Computed values

According to r²SCAN, Al6PtPd2 [Immm] has an atomic volume of 17 A^3/atom.

According to HSE, KSb3O8 [P-3m1] has an atomic volume of 16 A^3/atom.

According to r2SCAN+rVV10, IrPt3CsTe2S6 [P-3m1] has an atomic volume of 28 A^3/atom.

At the r2SCANh level, Sn4PdCa23O32 [P2/m] shows an atomic volume of 14 A^3/atom.

At the r²SCAN level, AlRh4ScLa2 [I4/mmm] shows an atomic volume of 18 A^3/atom.

According to r²SCAN, PbVNi2 [I4/mmm] has an atomic volume of 17 A^3/atom.

According to r2SCAN+rVV10, Sn9CuIrK4 [I4mm] has an atomic volume of 34 A^3/atom.

At the r²SCAN level, SrTa19Ru10 [P4/mmm] shows an atomic volume of 17 A^3/atom.

At the r²SCAN level, SnGe2Si [I-42d] shows an atomic volume of 25 A^3/atom.

According to r²SCAN, YAl3C3 [P63/mmc] has an atomic volume of 12 A^3/atom.

At the r²SCAN level, Ga8Pd3La [Pm-3m] shows an atomic volume of 19 A^3/atom.

According to r²SCAN, SnSc2MgO6 [R-3] has an atomic volume of 12 A^3/atom.

According to r²SCAN, AlSr2BaO4F [I4/mcm] has an atomic volume of 15 A^3/atom.

According to r²SCAN, V2CH2 [P-3m1] has an atomic volume of 7 A^3/atom.

At the r2SCAN+rVV10 level, Mn2GeTe4 olivine shows an atomic volume of 29 A^3/atom.

At the r²SCAN level, Ta3Ge2C2 [R-3m] shows an atomic volume of 14 A^3/atom.

According to r2SCAN+rVV10, CsPt5IrTe2S10 [P2/m] has an atomic volume of 29 A^3/atom.

According to r²SCAN, LiPt4Sn7 [P-43m] has an atomic volume of 22 A^3/atom.

At the r²SCAN level, Cu3AuAl [P213] shows an atomic volume of 14 A^3/atom.

At the r2SCAN+rVV10 level, Bi3In2Ba2 [C2/m] shows an atomic volume of 38 A^3/atom.

At the r²SCAN level, Be13C5N2 [Pnma] shows an atomic volume of 7 A^3/atom.

At the r2SCAN+rVV10 level, OsSiTe [Pmn21] shows an atomic volume of 19 A^3/atom.

At the r²SCAN level, Fe3B2 [P4/mbm] shows an atomic volume of 9 A^3/atom.

According to HSE, Sr12BiTa7O32 [P1] has an atomic volume of 16 A^3/atom.

According to r²SCAN, Ir8Ta5Ti3Li3Si8 [R3m] has an atomic volume of 15 A^3/atom.

According to r2SCAN+rVV10, AgK [Pm-3m] has an atomic volume of 32 A^3/atom.

At the r²SCAN level, Rh4ThAc3 [Pmm2] shows an atomic volume of 25 A^3/atom.

At the r2SCANh level, BaSb2O4 [C2] shows an atomic volume of 20 A^3/atom.

According to r2SCAN+U, Ag3Ru2SbS6O24 [C2] has an atomic volume of 13 A^3/atom.

According to r²SCAN, Zr2Sc2LuCsN6 [P-3m1] has an atomic volume of 14 A^3/atom.

According to r2SCAN+U, In2Ni6O9 [R-3] has an atomic volume of 10 A^3/atom.

According to r²SCAN, PdZr8P4Se8 [R3m] has an atomic volume of 22 A^3/atom.